Simulation summary

According to DFT-HSE06, a lutetium-for-hafnium substitution in hafnium pyrovanadate in Pa-3 (1 of 4 replaced) (remark: doubtful: the run may have ended in a false, metastable or unconverged electronic or spin state) has a calculated width of the largest electronic gap close to EF of 3.918 eV and a calculated energy of the lowest unoccupied state relative to the highest occupied state of 0.000 eV. According to PBEsol+D3(BJ), the (100) facet of CrB-type YGe in Cmcm (slab thickness = 10.6 Å) has an average DOS within approximately ±0.2 eV of the Fermi level of 0.731 states/eV per atom. According to r2SCAN+SOC, the (100) facet of SrMgPtGa2 in Imm2 (slab thickness = 4.4 Å) (remark: doubtful: it includes the strain energy of another functional's geometry) has a γ_surf of 0.88 J/m². At the DFT-PBEsol level, a scandium-for-indium substitution in rocksalt indium arsenide in Fm-3m (1 of 16 replaced) shows an average DOS within approximately ±0.4 eV of the Fermi level of 0.526 states/eV per atom. At the r2SCAN+SOC level, a lithium-for-copper substitution in CaY2Cu in P4/mmm (1 of 8 replaced) (remark: doubtful: it includes the strain energy of another functional's geometry) shows a substitution energy of 0.77 eV. At the DFT-r2SCAN level, Sr2ScPt4Zn3 in P-4m2 shows an average DOS within approximately ±0.4 eV of the Fermi level of 0.412 states/eV per atom. At the DFT-PBEsol level, a silicon-for-niobium substitution in calcium pyroniobate in Fd-3m (1 of 8 replaced) shows a unit-cell edge length a of 10.29 Å, an average distance from the impurity site to the 6 nearest atoms of 1.803 Å and a relative variation of the volume per atom of -3.224 %. At the HSE12s level, a neutral lanthanum vacancy defect (site 2 of 5) in La14YAl in P4/mmm (cell size N_atoms = 32) shows an average DOS within approximately ±0.4 eV of the Fermi level of 1.280 states/eV per atom. According to DFT (LDA), the (110) facet of ordered PbSnS1.5Se0.5 in P4mm (slab thickness = 14.7 Å) (remark: doubtful: it includes the strain energy of another functional's geometry) has a γ_surf of 0.30 J/m². According to DFT-PBEsol, Fe3Ga2 in R-3m has a unit-cell edge length a of 4.039 Å and a c lattice constant of 12.77 Å. At the DFT-PBEsol level, the (11-20) facet of La2Pd2SiAs in P-6m2 (slab thickness = 8.6 Å) shows a γ_surf of 1.37 J/m². According to MACE-MPA-0 (machine-learned potential), BaSrCrNbO6 in F-43m (remark: not the ground state) has a θD from the mean sound velocity of 543.9 K. According to rVV10, a two-dimensional crystal of HfZr2S3Te3 in P1 (2-layer) has a mean nearest-neighbour distance of 2.660 Å, a vertical distance between the top and bottom atoms of 10.47 Å and an average interlayer distance d of 6.532 Å. At the r2SCAN+rVV10 level, a neutral carbon antisite on the nitrogen site (next to 6 Ti) in Ti2Cr2CN3 in R-3m (32-atom simulation cell, with respect to the elemental phases) shows a formation energy E_f of 1.76 eV. According to DFT-PBEsol, YScIr6B in F-43m has an E_f of -0.68 eV atom⁻¹. At the PET-OMat-S (machine-learned potential) level, CaNi4Si2 in I4/mcm shows a min. optical phonon freq. at Γ (imag. as negative) of -34.34 cm-1. According to DFT-HSE06, the (010) surface of Cd2HgSe2Te in Cm (11.0 Å film) has a mean nearest-neighbour distance of 2.652 Å, a slab thickness d between the centres of the outermost atoms of 9.524 Å and a shortest interatomic contact of 2.585 Å. According to DFT-r2SCAN, a neutral scandium vacancy defect in ScIn in P4/mmm (cell size N_atoms = 32) has a mean outward relaxation of the nearest neighbours around the defect of -0.051 Å and a maximum host-atom displacement of 0.117 Å. At the DFT-HSE06 level, the (010) facet of Pb2HgO2Cl2 in C2/m (slab thickness = 7.8 Å) shows a VBM depth below vacuum of 6.47 eV. At the WC level, antiferrodistortive strontium titanate (remark: doubtful: it includes the strain energy of another functional's geometry) shows an E_f of -3.27 eV atom⁻¹. As measured, SrTiO3 (Pm-3m) has a formation enthalpy of -400.9 kcal/mol (298 K). At the DFT (LDA) level, Ga6AlN3P4 in R3m shows a calculated energy of the lowest unoccupied state relative to the highest occupied state of 0.000 eV. At the optPBE-vdW level, a zinc-for-gallium substitution (next to 6 Ga, 1 Pd and 7 Ru) in Ru5PdGa6 in C2/m (1 of 12 replaced) shows an average DOS within approximately ±0.4 eV of the Fermi level of 0.701 states/eV per atom. According to DFT-PBEsol, an arsenic-for-magnesium substitution (4-fold site) in Mg3Nb6O11 in P-3m1 (1 of 6 replaced) has a substitution energy of 5.79 eV. At the DFT (LDA) level, neutral interstitial nitrogen in ordered In0.125Ga0.75Al0.125N in P3m1 (cell size N_atoms = 48) shows a calculated energy of the lowest unoccupied state relative to the highest occupied state of 0.000 eV. According to DFT-PBEsol, AuCuSeS3 in P21/m has a polycrystalline transverse sound velocity of 2.102 km/s and a θD from the mean sound velocity of 258.2 K. According to PET-MAD-S 1.6 (machine-learned potential), the (11-20) facet of ordered BeHg0.5Zn0.5Te2 in P3m1 (slab thickness = 4.2 Å) has a γ_surf of 0.20 J/m². According to DFT-HSE06, ordered BaSe0.5Te0.5 in P4/mmm has a volume of 40.3 Å3/atom. According to DFT-HSE06, CdZn2O3 in I-4m2 has a calculated width of the largest electronic gap close to EF of 1.696 eV and a calculated energy of the lowest unoccupied state relative to the highest occupied state of 1.696 eV. According to r2SCAN+rVV10, Ti2In2N in R-3m has an average DOS within approximately ±0.2 eV of the Fermi level of 0.532 states/eV per atom. According to TM, a neutral Zr-on-Al antisite (site 2 of 3) in Zr2NiAl8 in P4/mmm (44-atom cell) has an average DOS within approximately ±0.4 eV of the Fermi level of 0.384 states/eV per atom. At the DFT-r2SCAN level, a neutral palladium vacancy defect (13-fold site) in Pd8Si2S in P-1 (cell size N_atoms = 33) shows a mean outward relaxation of the nearest neighbours around the defect of -0.097 Å and a maximum host-atom displacement of 0.938 Å. According to rev-vdW-DF2, AlGa2S3 in Cm has a volume of 21.9 Å3/atom.